{"formula": "wurtzite Al0.75Sc0.25N containing 12.5 at.% boron relative to total cations", "case": "zero stress, single Al30Sc12B6N48 SQS, monodomain state", "xc": "r2SCAN meta-GGA", "remark": "not checked against measurements", "piezoelectric modulus e33 [C m⁻²]": 2.67, "piezoelectric modulus e31 [C m⁻²]": -0.61, "piezoelectric modulus e15 [C m⁻²]": -0.21, "e31,f [C m⁻²]": -2.05}
{"formula": "polar orthorhombic (Pca21) ZrO2 with Y on 6.25% of the cation sites and Ta on 6.25% of the cation sites", "case": "(001) film at -2% biaxial strain, one quasi-random Zr28Y2Ta2O64 cell, single domain, axis 1 the long one and 3 along the polarization as counted from fluorite", "xc": "DFT (PBEsol)", "remark": "not checked against measurements", "piezoelectric modulus e33 [C m⁻²]": -0.92, "piezoelectric modulus e31 [C m⁻²]": -0.81, "piezoelectric modulus e32 [C m⁻²]": -1.79, "piezoelectric modulus e15 [C m⁻²]": -0.03, "piezoelectric modulus e24 [C m⁻²]": 0.94}
{"formula": "wurtzite AlN containing 33.3 at.% yttrium relative to total cations", "case": "(0001) monodomain film, in-plane biaxial strain +3%, a single quasi-random Al32Y16N48 configuration", "xc": "DFT-LDA", "remark": "not checked against measurements", "piezoelectric modulus e33 [C m⁻²]": 2.79, "piezoelectric modulus e31 [C m⁻²]": -0.68, "piezoelectric modulus e15 [C m⁻²]": -0.23, "e31,f [C m⁻²]": -2.41}
{"formula": "wurtzite AlN with B on 8.33% of the cation sites and Lu on 8.33% of the cation sites", "case": "stress-free, one quasi-random Al40B4Lu4N48 cell, single domain", "xc": "DFT-LDA", "remark": "not checked against measurements", "piezoelectric modulus e33 [C m⁻²]": 1.74, "piezoelectric modulus e31 [C m⁻²]": -0.59, "piezoelectric modulus e15 [C m⁻²]": -0.36, "e31,f [C m⁻²]": -1.27}
{"formula": "polar orthorhombic (Pca21) HfO2 with Al on 12.5% of the cation sites and compensating vacancies on 3.12% of the O sites, with the dopants filling adjacent cation planes in turn, normal to the polar phase's c axis", "case": "stress-free, Hf28Al4O62 cell, single domain, axis 1 the long one and 3 along the polarization as counted from fluorite", "xc": "r²SCAN+rVV10", "remark": "not checked against measurements", "piezoelectric modulus e33 [C m⁻²]": -1.11, "piezoelectric modulus e31 [C m⁻²]": -1.81, "piezoelectric modulus e32 [C m⁻²]": -1.20, "piezoelectric modulus e15 [C m⁻²]": -0.32, "piezoelectric modulus e24 [C m⁻²]": 0.83}
{"formula": "polar orthorhombic (Pca21) ZrO2 with Mg on 3.12% of the cation sites and Ta on 6.25% of the cation sites", "case": "stress-free, one quasi-random Zr29Ta2MgO64 cell, single domain, axis 1 the long one and 3 along the polarization as counted from fluorite", "xc": "DFT (PBEsol)", "remark": "not checked against measurements", "piezoelectric modulus e33 [C m⁻²]": -1.57, "piezoelectric modulus e31 [C m⁻²]": -1.73, "piezoelectric modulus e32 [C m⁻²]": -1.79, "piezoelectric modulus e15 [C m⁻²]": -0.28, "piezoelectric modulus e24 [C m⁻²]": 0.78}
{"formula": "polar orthorhombic (Pca21) Hf0.5Zr0.5O2 with Sb on 18.8% of the cation sites and compensating vacancies on 4.69% of the O sites", "case": "0 GPa, Hf13Zr13Sb6O61 quasirandom supercell, single configuration, single domain, 1-axis on the long axis, 3-axis on the polarization vector as defined from cubic fluorite", "xc": "DFT-LDA", "remark": "not checked against measurements", "piezoelectric modulus e33 [C m⁻²]": -1.06, "piezoelectric modulus e31 [C m⁻²]": -1.23, "piezoelectric modulus e32 [C m⁻²]": -1.24, "piezoelectric modulus e15 [C m⁻²]": -0.29, "piezoelectric modulus e24 [C m⁻²]": 0.49}
{"formula": "GaN (wurtzite), Ti content 12.5% of cation sites, compensating cation vacancies 4.17% of cation sites", "case": "zero stress, single Ga40Ti6N48 SQS, monodomain state", "xc": "HSE06 hybrid DFT", "remark": "not checked against measurements", "piezoelectric modulus e33 [C m⁻²]": 0.93, "piezoelectric modulus e31 [C m⁻²]": -0.30, "piezoelectric modulus e15 [C m⁻²]": -0.22, "e31,f [C m⁻²]": -0.59}
{"formula": "Be/Si co-substituted wurtzite AlN with cation-site fractions of 16.7% Be and 16.7% Si", "case": "zero stress, single Al32Be8Si8N48 SQS, monodomain state", "xc": "r2SCAN meta-GGA", "remark": "not checked against measurements", "piezoelectric modulus e33 [C m⁻²]": 1.21, "piezoelectric modulus e31 [C m⁻²]": -0.36, "piezoelectric modulus e15 [C m⁻²]": -0.16, "e31,f [C m⁻²]": -0.67}
{"formula": "wurtzite Al0.67Sc0.33N with Gd on 12.5% of the cation sites", "case": "stress-free, one quasi-random Al26Sc16Gd6N48 cell, single domain", "xc": "DFT (PBEsol)", "remark": "not checked against measurements", "piezoelectric modulus e33 [C m⁻²]": 2.80, "piezoelectric modulus e31 [C m⁻²]": -0.79, "piezoelectric modulus e15 [C m⁻²]": -0.26, "e31,f [C m⁻²]": -2.86}
{"formula": "polar o-Hf0.5Zr0.5O2 co-doped on the cation sublattice with Ga (12.5%) and Ta (12.5%)", "case": "0 GPa, Hf12Zr12Ga4Ta4O64 quasirandom supercell, single configuration, single domain, 1-axis on the long axis, 3-axis on the polarization vector as defined from cubic fluorite", "xc": "DFT-LDA", "remark": "not checked against measurements; functionals disagree widely", "piezoelectric modulus e33 [C m⁻²]": -1.86}
{"formula": "wurtzite GaN with Mg on 16.7% of the cation sites and Si on 16.7% of the cation sites", "case": "(0001) film at 0% biaxial strain, one quasi-random Ga32Mg8Si8N48 cell, single domain", "xc": "r2SCAN meta-GGA", "remark": "not checked against measurements", "piezoelectric modulus e33 [C m⁻²]": 0.85, "piezoelectric modulus e31 [C m⁻²]": -0.42, "piezoelectric modulus e15 [C m⁻²]": -0.28, "e31,f [C m⁻²]": -0.65}
{"formula": "wurtzite AlN containing 33.3 at.% gadolinium relative to total cations", "case": "(0001) monodomain film, in-plane biaxial strain 0%, a single quasi-random Al32Gd16N48 configuration", "xc": "r²SCAN+rVV10", "remark": "not checked against measurements", "piezoelectric modulus e33 [C m⁻²]": 1.81, "piezoelectric modulus e31 [C m⁻²]": -0.78, "piezoelectric modulus e15 [C m⁻²]": -0.47, "e31,f [C m⁻²]": -1.69}
{"formula": "wurtzite GaN with Mg on 12.5% of the cation sites and compensating vacancies on 4.17% of the N sites", "case": "stress-free, one quasi-random Ga42Mg6N46 cell, single domain", "xc": "HSE06 hybrid DFT", "remark": "not checked against measurements", "piezoelectric modulus e33 [C m⁻²]": 1.00, "piezoelectric modulus e31 [C m⁻²]": -0.46, "piezoelectric modulus e15 [C m⁻²]": -0.32, "e31,f [C m⁻²]": -0.75}
{"formula": "Pca2₁ HfO2 with 18.8% Ce on the cation sites", "case": "0 GPa, Hf26Ce6O64 quasirandom supercell, single configuration, single domain, 1-axis on the long axis, 3-axis on the polarization vector as defined from cubic fluorite", "xc": "r2SCAN meta-GGA", "remark": "not checked against measurements", "piezoelectric modulus e33 [C m⁻²]": -1.35, "piezoelectric modulus e31 [C m⁻²]": -1.58, "piezoelectric modulus e32 [C m⁻²]": -1.35, "piezoelectric modulus e15 [C m⁻²]": -0.18, "piezoelectric modulus e24 [C m⁻²]": 0.64}
{"formula": "polar orthorhombic (Pca21) Hf0.5Zr0.5O2 with Gd on 6.25% of the cation sites and compensating vacancies on 1.56% of the O sites", "case": "one Hf15Zr15Gd2O63 quasi-random supercell as a single-domain (111) film, equibiaxial strain of -1%, Voigt axes set with 1 on the long axis and 3 on the polarization vector counted from the fluorite structure", "xc": "r²SCAN+rVV10", "remark": "not checked against measurements", "piezoelectric modulus e33 [C m⁻²]": -1.63, "piezoelectric modulus e31 [C m⁻²]": -1.12, "piezoelectric modulus e32 [C m⁻²]": -1.63, "piezoelectric modulus e15 [C m⁻²]": -0.15, "piezoelectric modulus e24 [C m⁻²]": 0.68}
{"formula": "polar orthorhombic (Pca21) ZrO2 with Sr on 3.12% of the cation sites and compensating vacancies on 1.56% of the O sites", "case": "one Zr31SrO63 quasi-random supercell as a single-domain (001) film, equibiaxial strain of 0%, Voigt axes set with 1 on the long axis and 3 on the polarization vector counted from the fluorite structure", "xc": "r²SCAN+rVV10", "remark": "not checked against measurements", "piezoelectric modulus e33 [C m⁻²]": -1.60, "piezoelectric modulus e31 [C m⁻²]": -1.49, "piezoelectric modulus e32 [C m⁻²]": -1.97, "piezoelectric modulus e15 [C m⁻²]": -0.25, "piezoelectric modulus e24 [C m⁻²]": 0.65}
{"formula": "wurtzite Al0.75Sc0.25N containing 16.7 at.% gallium relative to total cations", "case": "(0001) monodomain film, in-plane biaxial strain -3%, a single quasi-random Al28Sc12Ga8N48 configuration", "xc": "DFT-LDA", "remark": "not checked against measurements", "piezoelectric modulus e33 [C m⁻²]": 1.30, "piezoelectric modulus e31 [C m⁻²]": -0.80, "piezoelectric modulus e15 [C m⁻²]": -0.53, "e31,f [C m⁻²]": -1.36}
{"formula": "wurtzite GaN containing 25 at.% scandium relative to total cations", "case": "(0001) monodomain film, in-plane biaxial strain +2%, a single quasi-random Ga36Sc12N48 configuration", "xc": "DFT (PBEsol)", "remark": "not checked against measurements", "piezoelectric modulus e33 [C m⁻²]": 2.07, "piezoelectric modulus e31 [C m⁻²]": -0.39, "piezoelectric modulus e15 [C m⁻²]": -0.16, "e31,f [C m⁻²]": -1.42}
{"formula": "polar orthorhombic (Pca21) Hf0.5Zr0.5O2 with Lu on 6.25% of the cation sites and compensating vacancies on 1.56% of the O sites", "case": "one Hf15Zr15Lu2O63 quasi-random supercell as a single-domain (111) film, equibiaxial strain of +2%, Voigt axes set with 1 on the long axis and 3 on the polarization vector counted from the fluorite structure", "xc": "DFT-LDA", "remark": "not checked against measurements", "piezoelectric modulus e33 [C m⁻²]": -1.17, "piezoelectric modulus e31 [C m⁻²]": -1.33, "piezoelectric modulus e32 [C m⁻²]": -1.50, "piezoelectric modulus e15 [C m⁻²]": -0.15, "piezoelectric modulus e24 [C m⁻²]": 0.82}
{"formula": "Pca2₁ HfO2 with 6.25% Ti on the cation sites", "case": "one Hf30Ti2O64 quasi-random supercell as a single-domain (111) film, equibiaxial strain of -2%, Voigt axes set with 1 on the long axis and 3 on the polarization vector counted from the fluorite structure", "xc": "r²SCAN+rVV10", "remark": "not checked against measurements", "piezoelectric modulus e33 [C m⁻²]": -1.75, "piezoelectric modulus e31 [C m⁻²]": -1.40, "piezoelectric modulus e32 [C m⁻²]": -1.66, "piezoelectric modulus e15 [C m⁻²]": -0.20, "piezoelectric modulus e24 [C m⁻²]": 0.75}
{"formula": "polar orthorhombic (Pca21) ZrO2 with Sr on 6.25% of the cation sites and compensating vacancies on 3.12% of the O sites", "case": "one Zr30Sr2O62 quasi-random supercell as a single-domain (111) film, equibiaxial strain of -2%, Voigt axes set with 1 on the long axis and 3 on the polarization vector counted from the fluorite structure", "xc": "r2SCAN meta-GGA", "remark": "not checked against measurements; functionals disagree widely", "piezoelectric modulus e33 [C m⁻²]": -1.40}
{"formula": "vacancy-compensated Be-doped wurtzite Al0.75Sc0.25N (Be on 18.8% of cation sites, vacancies on 6.25% of N sites)", "case": "zero stress, single Al27Sc12Be9N45 SQS, monodomain state", "xc": "r2SCAN meta-GGA", "remark": "not checked against measurements", "piezoelectric modulus e33 [C m⁻²]": 2.51, "piezoelectric modulus e31 [C m⁻²]": -0.60, "piezoelectric modulus e15 [C m⁻²]": -0.10, "e31,f [C m⁻²]": -2.26}
{"formula": "wurtzite ZnO containing 33.3 at.% magnesium relative to total cations", "case": "(0001) monodomain film, in-plane biaxial strain +3%, a single quasi-random Zn32Mg16O48 configuration", "xc": "r2SCAN meta-GGA", "remark": "not checked against measurements", "piezoelectric modulus e33 [C m⁻²]": 2.10, "piezoelectric modulus e31 [C m⁻²]": -0.50, "piezoelectric modulus e15 [C m⁻²]": -0.33, "e31,f [C m⁻²]": -2.27}